Compound & System & Method & Remark & Result \\
\hline
In-Ga-O in the amorphous phase (In:Ga at. ratio 1:2) & O atom (bonded to 3 In at 2.05 to 2.09 Å), quenched, defect-free, sample ID 8 & HSE06 on r2SCAN geometries & such values missed their lab check; a learned potential made the glass & quadrupole coupling C_Q of ¹⁷O 5.60 MHz \\
a-In–Ga–Zn–O with cation ratio In:Ga:Zn = 3:2:1 & O atom (bonded to 3 In and 1 Zn at 2.11 to 2.15 Å), quenched, defect-free, sample ID 4 & HSE06 on r2SCAN geometries & such values missed their lab check; a learned potential made the glass & quadrupole coupling C_Q of ¹⁷O 3.06 MHz \\
In-Zn-O in the amorphous phase (In:Zn at. ratio 1:5) & O atom (bonded to 1 In and 2 Zn; 3.71 Å from the defect) at an O vacancy holding one H (charge +1; as H on metal; the missing O was bonded to 4 Zn; nearest metals Zn at 1.9 Å, Zn at 1.9 Å, Zn at 2.1 Å, Zn at 2.6 Å and Zn at 3.2 Å) & DFT (r2SCAN) & such values missed their lab check; a learned potential made the glass & quadrupole coupling C_Q of ¹⁷O -3.69 MHz; field-gradient asymmetry η 0.65 \\
amorphous In-Ga-Zn oxide (In:Ga:Zn = 1:2:1) & O atom (bonded to 1 In and 2 Ga; 2.63 Å from the defect) at an O vacancy (charge 0; the missing O was bonded to 1 In and 3 Ga; nearest metals Ga at 1.4 Å, In at 2.0 Å, Ga at 2.3 Å, Ga at 2.6 Å and Ga at 3.5 Å) & LAK on r2SCAN geometries & such values missed their lab check; a learned potential made the glass & quadrupole coupling C_Q of ¹⁷O -4.42 MHz \\
Ga-Zn-O in the amorphous phase (Ga:Zn at. ratio 1:5) & O atom (bonded to 4 Zn; 3.89 Å from the defect) at interstitial H (charge -1; as a hydroxyl; nearest metals Ga at 2.4 Å, Zn at 2.6 Å, Zn at 2.7 Å, Zn at 2.8 Å and Zn at 2.8 Å) & LAK on r2SCAN geometries & such values missed their lab check; a learned potential made the glass; metals trap two of the electrons, and in HSE06 such forms are almost never as stable as charge +1; includes a lasting rearrangement of the glass & quadrupole coupling C_Q of ¹⁷O -2.07 MHz \\
amorphous In-Zn oxide (In:Zn = 1:1) & O atom (bonded to 2 In and 2 Zn; 2.96 Å from the defect) at an O vacancy holding one H (charge +1; as H on metal; the missing O was bonded to 2 In and 2 Zn; nearest metals Zn at 1.9 Å, In at 2.1 Å, In at 2.2 Å, Zn at 2.3 Å and Zn at 3.0 Å) & LAK on r2SCAN geometries & such values missed their lab check; a learned potential made the glass; the sign means little, as η is near 1 & quadrupole coupling C_Q of ¹⁷O -3.18 MHz \\
Ga-Zn-O in the amorphous phase (Ga:Zn at. ratio 1:1) & O atom (bonded to 3 Ga; 3.12 Å from the defect) at an O vacancy with one H 2.2 Å away (charge -1; as H on metal; the missing O was bonded to 2 Ga and 2 Zn; the metals nearest to the vacant site are Ga at 1.4 Å, Ga at 1.6 Å, Zn at 2.1 Å, Zn at 2.6 Å and Zn at 2.7 Å) & DFT (r2SCAN) & such values missed their lab check; a learned potential made the glass; metals trap two of the electrons & quadrupole coupling C_Q of ¹⁷O 5.44 MHz; field-gradient asymmetry η 0.33 \\
In-Ga-O in the amorphous phase (In:Ga at. ratio 1:5) & O atom (bonded to 3 Ga; 2.88 Å from the defect) at an O vacancy holding two H (charge 0; as two H on metals; the missing O was bonded to 1 In and 2 Ga; nearest metals Ga at 2.0 Å, In at 2.0 Å, Ga at 2.4 Å, Ga at 3.0 Å and Ga at 3.2 Å) & LAK on r2SCAN geometries & such values missed their lab check; a learned potential made the glass & quadrupole coupling C_Q of ¹⁷O 3.80 MHz \\
a-In–Ga–Zn–O with cation ratio In:Ga:Zn = 2:3:1 & O atom (bonded to 2 Ga and 1 Zn; 3.00 Å from the defect) at an O vacancy (charge 0; the missing O was bonded to 2 In, 1 Ga and 1 Zn; nearest metals Zn at 1.4 Å, In at 1.8 Å, In at 2.3 Å, Ga at 2.7 Å and Ga at 3.8 Å) & HSE06 on r2SCAN geometries & such values missed their lab check; a learned potential made the glass & quadrupole coupling C_Q of ¹⁷O 6.57 MHz \\
In-Zn-O in the amorphous phase (In:Zn at. ratio 2:1) & O atom (neighbours In at 2.06 Å (which has 5 O), In at 2.18 Å (6 O), In at 2.19 Å (5 O), In at 2.25 Å (5 O); 2.39 Å from the defect) at an O vacancy holding two H (charge 0; as two H on metals; the missing O was bonded to 4 In; nearest metals In at 1.9 Å, In at 2.1 Å, In at 2.4 Å, In at 2.6 Å and In at 3.4 Å) & HSE06 on r2SCAN geometries & such values missed their lab check; a learned potential made the glass & quadrupole coupling C_Q of ¹⁷O 2.10 MHz; field-gradient asymmetry η 0.40 \\
Ga-Zn-O in the amorphous phase (Ga:Zn at. ratio 2:1) & O atom (bonded to 2 Ga and 1 Zn; 3.13 Å from the defect) at interstitial H (charge -1; as a hydroxyl; nearest metals Ga at 2.4 Å, Zn at 2.5 Å, Zn at 3.1 Å, Ga at 3.1 Å and Zn at 3.2 Å) & DFT (r2SCAN) & such values missed their lab check; a learned potential made the glass; it may ionize in a larger cell; metals trap two of the electrons & quadrupole coupling C_Q of ¹⁷O 3.66 MHz; field-gradient asymmetry η 0.39 \\
amorphous InGaZnO4 of low density (5.53 g/cm³) & O atom (bonded to 2 In and 1 Zn; 3.45 Å from the defect) at an O vacancy with one H 3.2 Å away (charge -1; as H on metal; the missing O was bonded to 3 In and 1 Ga; the metals nearest to the vacant site are Zn at 1.4 Å, In at 1.8 Å, In at 2.3 Å, Ga at 3.0 Å and Ga at 3.5 Å) & HSE06 on r2SCAN geometries & such values missed their lab check; a learned potential made the glass; metals trap two of the electrons, and in HSE06 such forms are almost never as stable as charge +1; includes a lasting rearrangement of the glass & quadrupole coupling C_Q of ¹⁷O 4.81 MHz \\
amorphous In-Ga oxide (In:Ga = 2:1) & O atom (bonded to 1 In and 2 Ga at 1.86 to 2.17 Å), defect-free, quenched sample 8 & DFT (r2SCAN) & such values missed their lab check; a learned potential made the glass; the sign means little, as η is near 1 & quadrupole coupling C_Q of ¹⁷O -4.89 MHz; field-gradient asymmetry η 0.95 \\
In-Zn-O in the amorphous phase (In:Zn at. ratio 1:2) & O atom (bonded to 2 In and 2 Zn; 2.44 Å from the defect) at an O vacancy (charge +2; the missing O was bonded to 1 In and 3 Zn; nearest metals Zn at 2.3 Å, In at 2.4 Å, Zn at 2.8 Å, Zn at 2.9 Å and Zn at 3.0 Å) & HSE06 on r2SCAN geometries & such values missed their lab check; a learned potential made the glass & quadrupole coupling C_Q of ¹⁷O -4.84 MHz \\
amorphous In-Ga-Zn oxide (In:Ga:Zn = 2:1:3) & O atom (bonded to 1 In and 4 Zn at 1.97 to 2.31 Å), defect-free, quenched sample 3 & HSE06 on r2SCAN geometries & such values missed their lab check; a learned potential made the glass & quadrupole coupling C_Q of ¹⁷O -1.67 MHz \\
In-Ga-O in the amorphous phase (In:Ga at. ratio 3:1) & O atom (bonded to 3 In and 1 Ga; 3.08 Å from the defect) at interstitial H (charge -1; as H on metal; nearest metals In at 1.8 Å, In at 2.3 Å, Ga at 2.4 Å, Ga at 2.6 Å and Ga at 2.9 Å) & HSE06 on r2SCAN geometries & such values missed their lab check; a learned potential made the glass; it may ionize in a larger cell; usually not the lowest form at this charge & quadrupole coupling C_Q of ¹⁷O -2.51 MHz \\
amorphous In-Ga oxide (In:Ga = 1:1) & O atom (bonded to 2 In and 1 Ga; 3.74 Å from the defect) at an O vacancy holding one H (charge -1; as H on metal; the missing O was bonded to 2 In and 1 Ga; nearest metals Ga at 1.5 Å, In at 1.8 Å, In at 2.3 Å, Ga at 3.0 Å and Ga at 3.3 Å) & LAK on r2SCAN geometries & such values missed their lab check; a learned potential made the glass; it may ionize in a larger cell; metals trap two of the electrons, and in HSE06 such forms are almost never as stable as charge +1 & quadrupole coupling C_Q of ¹⁷O 5.42 MHz \\
a-In–Ga–Zn–O with cation ratio In:Ga:Zn = 10:1:1 & O atom (bonded to 2 In and 1 Ga; 2.94 Å from the defect) at an O vacancy with one H 2.7 Å away (charge -1; as H on metal; the missing O was bonded to 3 In; the metals nearest to the vacant site are Ga at 1.6 Å, In at 2.1 Å, In at 2.1 Å, In at 2.2 Å and In at 3.9 Å) & HSE06 on r2SCAN geometries & such values missed their lab check; a learned potential made the glass; it may ionize in a larger cell; metals trap two of the electrons, and in HSE06 such forms are almost never as stable as charge +1 & quadrupole coupling C_Q of ¹⁷O 4.28 MHz \\
a-In–Ga–Zn–O with cation ratio In:Ga:Zn = 1:3:6 & O atom (bonded to 2 Ga and 1 Zn; 2.80 Å from the defect) at an O vacancy holding one H (charge -1; as H on metal; the missing O was bonded to 1 Ga and 3 Zn; nearest metals Zn at 1.7 Å, Ga at 1.8 Å, Zn at 2.1 Å, Zn at 2.1 Å and Ga at 3.4 Å) & HSE06 on r2SCAN geometries & such values missed their lab check; a learned potential made the glass; it may ionize in a larger cell; metals trap two of the electrons, and in HSE06 such forms are almost never as stable as charge +1 & quadrupole coupling C_Q of ¹⁷O 5.46 MHz \\
a-In–Ga–Zn–O with cation ratio In:Ga:Zn = 2:1:2 & O atom (bonded to 1 In, 1 Ga and 1 Zn; to 2 In, 1 Ga and 1 Zn without the defect; 3.13 Å from the defect) at interstitial H (charge -1; as a hydroxyl; nearest metals Zn at 2.6 Å, Zn at 2.7 Å, In at 2.7 Å, Ga at 3.0 Å and Zn at 3.2 Å) & DFT (r2SCAN) & such values missed their lab check; a learned potential made the glass; it may ionize in a larger cell; metals trap two of the electrons, and in HSE06 such forms are almost never as stable as charge +1; includes a lasting rearrangement of the glass & quadrupole coupling C_Q of ¹⁷O 3.40 MHz; field-gradient asymmetry η 0.88 \\
Ga-Zn-O in the amorphous phase (Ga:Zn at. ratio 5:1) & O atom (bonded to 2 Ga and 1 Zn at 1.83 to 1.95 Å) (the higher in coupling of 2 such), quenched, defect-free, sample ID 8 & HSE06 on r2SCAN geometries & such values missed their lab check; a learned potential made the glass & quadrupole coupling C_Q of ¹⁷O 5.52 MHz \\
a-In–Ga–Zn–O with cation ratio In:Ga:Zn = 3:1:2 & O atom (bonded to 3 In and 1 Zn; 3.00 Å from the defect) at an O vacancy holding two H (charge +2; as one H on metal and a hydroxyl; the missing O was bonded to 4 In; nearest metals In at 2.1 Å, In at 2.3 Å, In at 2.3 Å, In at 2.6 Å and Ga at 3.5 Å) & LAK on r2SCAN geometries & such values missed their lab check; a learned potential made the glass; the sign means little, as η is near 1 & quadrupole coupling C_Q of ¹⁷O 2.26 MHz \\
In-Zn-O in the amorphous phase (In:Zn at. ratio 5:1) & O atom (bonded to 3 In at 2.08 to 2.14 Å), quenched, defect-free, sample ID 5 & HSE06 on r2SCAN geometries & such values missed their lab check; a learned potential made the glass; the sign means little, as η is near 1 & quadrupole coupling C_Q of ¹⁷O 4.54 MHz \\
Ga$_2$O$_3$ (amorphous) & O atom (bonded to 4 Ga at 1.92 to 2.07 Å), quenched, defect-free, sample ID 6 & DFT (r2SCAN) & such values missed their lab check; a learned potential made the glass & quadrupole coupling C_Q of ¹⁷O 2.48 MHz; field-gradient asymmetry η 0.53 \\